Simulation summary

Formula; Space group; Case; Theory; Remark; Result
baddeleyite-type hafnium oxide; -; Mo_i, charge +2, spin 1, about Ci symmetry, nucleus: Hf with 7 O at 2.05 to 2.30 Å and 1 Mo at 2.56 Å, 2.56 Å from the atom with the most spin, mean of 2 alike; HSE06 hybrid DFT; "hardly checked against measurements for such a metal; the ground state is unsure; the isotropic part lacks core polarization"; "isotropic ¹⁷⁷Hf hyperfine coupling a -3.18 MHz; axial ¹⁷⁷Hf hyperfine coupling b (A∥ = a + 2b) -0.16 MHz"
Si dangling bond with two Si and one O back bonds near the Si(001)/Al2O3 interface; -; 0.6 Å into the Si from interface 1, the upper (001) face of Si against Al2O3, total charge 0, reaction: Si• + NH3 → Si-NH2 + H; r2SCAN meta-GGA; "one path at one site in one model; the bonds that change differ from those named; the released atom ends up bonded, not free; not checked against measurements"; reverse barrier 0.26 eV
clean (0001) facet of Ru; -; "reaction [CHO2]* + Ru(tmm)(CO)3 → [CHO2]Ru(tmm)(CO)2* + CO (Ru(tmm)(CO)3 = tricarbonyl(trimethylenemethane)ruthenium) at a full inhibitor layer of HCOOH (bound by HCOOH → CHO2* + ½ H2; 7.6 per nm²), in-plane cell area 1.57 nm²"; optB88-vdW//r²SCAN+rVV10; "not checked against measurements; an unconfirmed saddle"; "transition-state energy (relative to the separated reactants) 1.58 eV; activation barrier (from the adsorbed state) 2.26 eV"
non-crystalline In–Ga–Zn oxide with [In]:[Ga]:[Zn] = 1:4:1; -; "O vacancy (charge +1; the missing O was bonded to 3 Ga; nearest metals Ga at 1.8 Å, Ga at 2.0 Å, Ga at 2.2 Å, Zn at 2.9 Å and Ga at 2.9 Å)"; LAK on r²SCAN geometries; "not checked against measurements; a learned potential made the glass; it may ionize in a larger cell; this form is never the stable one in HSE06"; "standard deviation of the whole ESR pattern from In, Ga and H hyperfine splittings 85.8 mT; standard deviation of the whole ESR pattern from In, Ga and H hyperfine splittings (without the nucleus that adds most) 16.2 mT; participation ratio of the spin (as a share of a cell of about 170 atoms) 0.039"
NH3 on the unhydroxylated, clean rutile TiO2(110) slab; -; molecular adsorption, coverage 0.87 nm⁻²; r²SCAN+rVV10; depends on the slab's thickness; adsorption energy (negative if bound) -1.42 eV
reaction SiI3CH3* → SiI2CH3* + I* on Si-terminated ZrSi2(021) (axes c < a < b); -; -; RPBE//rev-vdW-DF2; "the reactant is unbound in this method, so this means little; the top lies below the separated reactants or products"; activation barrier from the adsorbed reactant -0.03 eV
reaction AlH(Cp)* → Al(Cp)* + H* on Al/Ir-terminated IrAl(110); -; -; rev-vdW-DF2; this method puts whole depositions too far uphill; reaction energy (each species adsorbed separately) -0.38 eV
4H-silicon carbide; -; B_C–Cl_C pair, 4H polytype, charge +2, Cs symmetry, local vibrational mode: the only one, mainly a stretch of Si-B; r2SCAN meta-GGA; may lie within the host's longitudinal optical band; "share of the mode's kinetic energy (on the defect's B) 0.59; share of the mode's kinetic energy (on a Si 1.85 Å from the defect's B) 0.13; angle of the motion from the c axis (for the defect's B) 30 degrees"
non-crystalline In–Ga–Zn oxide with [In]:[Ga]:[Zn] = 2:3:1; -; "In atom (neighbours O at 2.11, 2.23, 2.23, 2.26, 2.29 and 2.33 Å; nearest metal Zn at 3.18 Å; 4.82 Å from the defect) at an O vacancy (charge +1; the missing O was bonded to 2 In and 2 Ga; nearest metals Ga at 1.9 Å, In at 2.0 Å, In at 2.6 Å, Ga at 2.7 Å and Zn at 3.0 Å)"; HSE06 on r²SCAN geometries; "a learned potential made the glass; this form is never the stable one in HSE06"; "net s spin on the atom (in its PAW sphere) 0.001 electrons; net p spin on the atom (in its PAW sphere) 0.000 electrons; net d spin on the atom (in its PAW sphere) 0.000 electrons"
gas-phase dissociation MoCp2(OMe) → MoCp2 + OCH3; -; -; B2GP-PLYP-D3(BJ)//ωB97X-D3(BJ); not checked against measurements; bond dissociation energy at 0 K 2.83 eV
gaseous H2NO; -; name: aminoxyl radical; binary-encounter-Bethe (BEB) theory on Hartree-Fock orbitals with an ωB97M-V threshold; not checked against measurements; "total electron-impact ionization cross section at 70 eV 3.81 Å²; total electron-impact ionization cross section at 100 eV 3.91 Å²; total electron-impact ionization cross section at 200 eV 3.34 Å²; total electron-impact ionization cross section at 500 eV 2.08 Å²; total electron-impact ionization cross section at 1000 eV 1.29 Å²"
otherwise hydrogen-terminated Ge(001) 2x1 surface; -; reaction Ge2H6(g) → GeH3* + GeH3* (dissociative adsorption) at the two atoms of one dimer (bare Ge and bare Ge), in-plane supercell area 2.56 nm²; HSE06-D3(BJ)//r²SCAN+rVV10 with a ωB97M-V cluster correction; not checked against measurements; adsorption energy before reaction (negative if bound) -0.67 eV
gaseous Ni(vtms)(CO)2⁻; -; doublet, anion of: dicarbonyl(vinyltrimethylsilane)nickel; ωB97X-D3(BJ); -; "Hirshfeld charge on the Ni atom -0.10 e; Hirshfeld charge on the vinyltrimethylsilane ligand -0.39 e; least positive Hirshfeld charge on one carbonyl ligand -0.26 e; most positive Hirshfeld charge on one carbonyl ligand -0.25 e; Hirshfeld spin population on the Ni atom 0.12; Hirshfeld spin population on the vinyltrimethylsilane ligand 0.24"
barium; Cmcm, orthorhombic; at the r2SCAN equilibrium geometry, lattice constants ordered a < c < b; LAK; "the structure isn't fully relaxed; the lattice has imaginary phonons at 295 K in one or more functionals"; mean Fermi velocity 3.11 ×10⁵ m/s
an isolated pair of neutral P and Cl atoms; -; lowest electronic state found, the interaction energy over the bare nuclei's repulsion; scalar-relativistic r²SCAN; not checked against measurements; "screening function (0.15 Å apart) 0.377; screening function (0.2 Å apart) 0.290; screening function (0.25 Å apart) 0.228; screening function (0.3 Å apart) 0.186; screening function (0.35 Å apart) 0.157; screening function (0.4 Å apart) 0.131"
L12 Pt3Ag; -; -; HSE06 hybrid DFT; not checked against measurements; product ρλ of resistivity and mean free path (constant mean free path) 7.24 ×10⁻¹⁶ Ω m²
non-crystalline In–Ga–Zn oxide with [In]:[Ga]:[Zn] = 2:1:2; -; "O atom (neighbours Ga at 1.85 Å (which has 4 O), Ga at 1.93 Å (5 O), In at 2.23 Å (5 O); 2.57 Å from the defect) at an O vacancy (charge 0; the missing O was bonded to 1 In, 1 Ga and 1 Zn; nearest metals Zn at 1.7 Å, In at 1.8 Å, Ga at 2.4 Å, Zn at 2.9 Å and In at 3.2 Å)"; r2SCAN meta-GGA; "not checked against measurements; a learned potential made the glass; with the core hole its sign may differ"; "initial-state O 1s binding-energy shift (relative to its element's mean in the defect-free film) 0.08 eV; initial-state O 1s binding-energy shift (relative to the same atom without the defect) 0.47 eV"
the reaction Ru(dmbd)(CO)3(g) + 6 Al(C2H5)3(g) → RuAl6(s) + dmbd(g) + 9 C2H4(g) + 9 C2H6(g) + 3 CO(g); -; dmbd: 2,3-dimethylbutadiene; RPBE//rev-vdW-DF2; this method missed its lab check, putting depositions too far uphill; "electronic reaction energy -0.25 eV; reaction free energy with each gas at 1 bar (200 °C) -9.87 eV; reaction free energy with each gas at 1 bar (300 °C) -11.73 eV; reaction free energy with each gas at 1 bar (400 °C) -13.55 eV"
*Al(CH3)2Cl2 + *CoCl → *Al(CH3)Cl2 + *Co(CH3)Cl on the mixed Al/Co-terminated CoAl(110) surface; -; -; harmonic transition-state theory on r²SCAN+rVV10//rev-vdW-DF2; "the same calculation in rev-vdW-DF2 missed its lab check on barriers; the energy of spin polarization is rev-vdW-DF2's; the slab's lower magnetic state isn't used; further bonds break past the saddle"; log10 of the backward rate constant in s⁻¹ (300 °C, per site at unit coverages) 11.5
the gas-phase reaction Pt(CO)3(NH3) → Pt(CO)2(NH3) + CO; -; -; a collision-limit estimate on CCSD(T)//PBE0-D3(BJ); "not checked against measurements; at the collision or kT/h limit"; "log10 of an upper bound on the high-pressure rate constant in s⁻¹ (300 °C) 13.1; log10 of an upper bound on the high-pressure rate constant in s⁻¹ (400 °C) 13.1"
Pca21-phase ZrO2 with silicon on 3.12% of its cation sites and charge-uncompensated vacancies on 1.56% of its O sites; -; 0 GPa, one Zr31SiO63 quasirandom supercell, lowest of the unconstrained ferroelectric switching paths found, 32 formula units; r²SCAN+rVV10; "not checked against measurements; may be too low; the saddle is unconfirmed; a path that begins at a vacancy wasn't tried"; switching barrier 59.7 meV per formula unit
reaction Ti(CH3CH(CH3)O)2* → Ti(CH3CH(CH3)O)* + CH3CH(CH3)O* on Si-terminated C49-TiSi2(021) (axes a < c < b); -; -; harmonic transition-state theory on r²SCAN+rVV10//rev-vdW-DF2; the same calculation in rev-vdW-DF2 missed its lab check on barriers; log10 of the backward rate constant in s⁻¹ (300 °C, per site at unit coverages) 6.5
a free-standing (100) film of 6 cation layers cut from polar orthorhombic (Pca21) Hf0.5Zr0.5O2; -; polar axis c, Hf and Zr in alternate planes, 2×1 cell, bare; r²SCAN+rVV10; this method missed its lab check; "change from the bulk in the spacing between cation layers 1 and 2 (counted from the polarization's positive face) 1.1 %; change from the bulk in the spacing between cation layers 2 and 3 (counted from the polarization's positive face) 0.9 %; change from the bulk in the spacing between cation layers 3 and 4 (counted from the polarization's positive face) 0.6 %; change from the bulk in the spacing between cation layers 4 and 5 (counted from the polarization's positive face) 0.8 %; change from the bulk in the spacing between cation layers 5 and 6 (counted from the polarization's positive face) -0.5 %"
Pca2_1 Hf0.5Zr0.5O2:(Gd,Si) with 12.5% Gd and 6.25% Si on the cation sublattice and 3.12% charge-compensating V_O on the O sublattice; -; zero stress, one Hf13Zr13Gd4Si2O62 special quasirandom structure (SQS); GGA-PBEsol; "not checked against measurements; a more distorted form of the stress-free polar phase is lower"; "lattice constant a 5.240 Å; lattice constant b 5.080 Å; lattice constant c 5.105 Å"
hydroxylated (0001) surface of hexagonal La2O3 with 10.0 OH groups per nm²; -; reaction OH* + MeSO3H → O3SMe* + H2O (surface group's replacement), in-plane supercell area 1.20 nm²; r²SCAN+rVV10; the product isn't quite the equation's; length of the new La-O bond in the product 2.67 Å
amorphous SiO2 with 4.1 OH per nm²; -; "band of the skeletal bend at Hf bonded to three N and O (mixed with the skeletal bend at N bonded to two C and Hf; torsion of CH3 bonded to N; one mode per cell) at the reacting site after the step O-H* + Hf(NEtMe)4 → O-Hf(NEtMe)3* + HNEtMe, 1.5 nm² cell"; rev-vdW-DF2; "such values missed their lab check in r2SCAN+rVV10; one small patch, and a learned potential made the glass; the product may have lower forms; less sure, as it couples to atoms that were held"; harmonic wavenumber 298 cm-1
vapor-phase SnH(SiH3) splitting into neutral SnH and SiH3 fragments; -; -; ωB97M-V//ωB97X-D3(BJ); not checked against measurements; bond dissociation energy at 0 K 2.19 eV
non-crystalline In–Ga–Zn oxide with [In]:[Ga]:[Zn] = 5:1:3; -; "Zn atom (bonded to 5 O; 3.80 Å from the defect) at an O vacancy (charge 0; the missing O was bonded to 3 In and 1 Ga; nearest metals In at 2.0 Å, In at 2.1 Å, In at 2.3 Å, Ga at 2.6 Å and In at 3.5 Å)"; r2SCAN meta-GGA; "not checked against measurements; a learned potential made the glass; it may ionize in a larger cell; with the core hole its sign may differ"; "initial-state Zn 1s binding-energy shift (relative to its element's mean in the defect-free film) -0.11 eV; initial-state Zn 1s binding-energy shift (relative to the same atom without the defect) 0.01 eV"
tausonite (strontium titanate); -; Hf_Sr, under the most favourable growth conditions for the dopant, Δμ_Hf = -2.05 eV and Δμ_Sr = -2.26 eV relative to the elemental phases; r²SCAN with HSE06 band edges + a hydrogenic model with r²SCAN's band mass; not checked against measurements; "formation energy with Fermi level at valence band top (charge +1) -1.88 eV; formation energy with Fermi level at valence band top (charge 0) 1.45 eV"
H interstitial in amorphous In-Ga-Zn-O (In:Ga:Zn = 4:2:3); -; -; r2SCAN meta-GGA; "a learned potential made the glass; not checked against measurements; in r2SCAN it would probably ionise first at some sites"; standard deviation over sites of the lowest single-hop barrier (charge -1, H moves among the metals) 0.41 eV
gas-phase reaction Nb(NtBu)(OiPr)3 → Nb(NtBu)(OH)(OiPr)2 + propene; -; -; transition-state theory on r²SCAN-D4//PBE0-D3(BJ); not checked against measurements; "log10 of the high-pressure rate constant in s⁻¹ (200 °C) -12.6; log10 of the high-pressure rate constant in s⁻¹ (300 °C) -7.9; log10 of the high-pressure rate constant in s⁻¹ (400 °C) -4.6"
gas-phase ion-pair dissociation e⁻ + C2H5I → CH3CHI⁺ + H⁻ + e⁻; -; parent molecule: iodoethane; ωB97M-V//ωB97X-D3(BJ); not checked against measurements; thermochemical threshold energy at 0 K 11.02 eV